1. GaAs, Ga_As, charge +1, spin 3/2, about Td symmetry, nucleus: As with 4 Ga at 2.45 to 2.46 Å, 6.94 Å from the atom with the most spin, mean of 12 alike: r2SCAN on HSE06 geometries (remark: the ground state is unsure; the isotropic part lacks core polarization; in a test radical the isotropic part was over 25% off the all-electron value) ⁷⁵As isotropic hyperfine coupling constant a_iso -0.12 MHz, axial hyperfine interaction parameter b for ⁷⁵As (where A∥ = a + 2b) 0.65 MHz
2. ZnO, As_O, charge +1, spin 1, about C1 symmetry, nucleus: As with 4 Zn at 2.35 to 2.47 Å, part of the defect and with the most spin: r2SCAN on HSE06 geometries (remark: the isotropic part lacks core polarization; in a test radical the isotropic part was over 25% off the all-electron value) ⁷⁵As isotropic hyperfine coupling constant a_iso -63.8 MHz, axial hyperfine interaction parameter b for ⁷⁵As (where A∥ = a + 2b) -102 MHz
3. 4H-SiC, As_Si-Vac_Si associate, 4H polytype, charge -1, spin 1, on the quasi-cubic site of Si and the quasi-cubic site of Si, about C1 symmetry, nucleus: As with 4 C at 1.82 to 1.95 Å, part of the defect, 4.88 Å from the atom with the most spin: DD-PBE0 on HSE06 geometries (remark: the isotropic part lacks core polarization) ⁷⁵As isotropic hyperfine coupling constant a_iso -0.63 MHz, axial hyperfine interaction parameter b for ⁷⁵As (where A∥ = a + 2b) 0.31 MHz
4. monoclinic HfO2, As_O, charge +2, spin 1/2, on the O site with 3 Hf at a mean 2.08 Å, about C1 symmetry, nucleus: As with 1 O at 1.91 Å and 3 Hf at 2.56 to 2.83 Å, part of the defect and with the most spin: HSE06 (remark: this charge is never the stable one; the isotropic part lacks core polarization; in a test radical the isotropic part was over 25% off the all-electron value) ⁷⁵As isotropic hyperfine coupling constant a_iso 188 MHz, axial hyperfine interaction parameter b for ⁷⁵As (where A∥ = a + 2b) 213 MHz
5. quartz (SiO2) (space group P3_221, no. 154), Al_Si-As_Si associate, charge +1, spin 1/2, about C1 symmetry, nucleus: As with 4 O at 1.65 to 1.68 Å, part of the defect, 4.05 Å from the atom with the most spin: r2SCAN on HSE06 geometries (remark: HSE06, which gave the structure, may spread the hole too far; the isotropic part lacks core polarization; in a test radical the isotropic part was over 25% off the all-electron value) ⁷⁵As isotropic hyperfine coupling constant a_iso -1.68 MHz, axial hyperfine interaction parameter b for ⁷⁵As (where A∥ = a + 2b) 0.12 MHz
6. α-Al2O3, As_O, charge 0, spin 1/2, about C2 symmetry, nucleus: As with 4 Al at 2.15 to 2.28 Å, part of the defect and with the most spin: DD-PBE0 on HSE06 geometries (remark: the isotropic part lacks core polarization) ⁷⁵As isotropic hyperfine coupling constant a_iso -2.68 MHz, axial hyperfine interaction parameter b for ⁷⁵As (where A∥ = a + 2b) 266 MHz
7. AlN, As_Al, charge -3, spin 1/2, about C1 symmetry, nucleus: As with 1 N at 2.01 Å and 2 Al at 2.52 to 2.58 Å, part of the defect and with the most spin: PBEsol on HSE06 geometries (remark: this charge is never the stable one; the isotropic part lacks core polarization; in a test radical the isotropic part was over 25% off the all-electron value) ⁷⁵As isotropic hyperfine coupling constant a_iso 140 MHz, axial hyperfine interaction parameter b for ⁷⁵As (where A∥ = a + 2b) 168 MHz
8. β-Si3N4, As_N, charge +1, spin 1/2, on the N site with 3 Si at a mean 1.73 Å, about C3h symmetry, nucleus: As with 3 Si at 2.18 Å, part of the defect and with the most spin: HSE06 (remark: this charge is never the stable one; the isotropic part lacks core polarization; in a test radical the isotropic part was over 25% off the all-electron value) ⁷⁵As isotropic hyperfine coupling constant a_iso 146 MHz, axial hyperfine interaction parameter b for ⁷⁵As (where A∥ = a + 2b) 256 MHz
9. diamond cubic Si (space group Fd-3m), As on Si's site next to Pt on Si's site, charge 0, spin 1/2, about Cs symmetry, nucleus: As with 3 Si at 2.37 to 2.38 Å and 1 Pt at 2.43 Å, part of the defect, 2.43 Å from the atom with the most spin: HSE06 (remark: the isotropic part lacks core polarization; in a test radical the isotropic part was over 25% off the all-electron value) ⁷⁵As isotropic hyperfine coupling constant a_iso -44.5 MHz, axial hyperfine interaction parameter b for ⁷⁵As (where A∥ = a + 2b) -1.85 MHz
10. monoclinic ZrO2 (space group P21/c), As on Zr's site, charge -2, spin 1/2, about C1 symmetry, nucleus: As with 2 O at 1.84 to 1.85 Å, part of the defect and with the most spin: HSE06 (remark: this charge is never the stable one; the isotropic part lacks core polarization; in a test radical the isotropic part was over 25% off the all-electron value) ⁷⁵As isotropic hyperfine coupling constant a_iso -125 MHz, axial hyperfine interaction parameter b for ⁷⁵As (where A∥ = a + 2b) 284 MHz
11. beta-Ga2O3, As_O, charge +2, spin 1/2, on the O site with 3 Ga at a mean 1.91 Å, about C1 symmetry, nucleus: As with 1 O at 1.83 Å and 2 Ga at 2.31 to 2.48 Å, part of the defect and with the most spin: DD-PBE0 on HSE06 geometries (remark: this charge is never the stable one; the isotropic part lacks core polarization) ⁷⁵As isotropic hyperfine coupling constant a_iso 49.2 MHz, axial hyperfine interaction parameter b for ⁷⁵As (where A∥ = a + 2b) 241 MHz
12. wurtzite GaN (space group P63mc), As on Ga's site, charge +1, spin 1/2, about C3v symmetry, nucleus: As with 4 N at 1.91 to 2.16 Å, part of the defect, 2.16 Å from the atom with the most spin: PBEsol on HSE06 geometries (remark: this charge is never the stable one; the isotropic part lacks core polarization; in a test radical the isotropic part was over 25% off the all-electron value) ⁷⁵As isotropic hyperfine coupling constant a_iso 3862 MHz, axial hyperfine interaction parameter b for ⁷⁵As (where A∥ = a + 2b) 14.6 MHz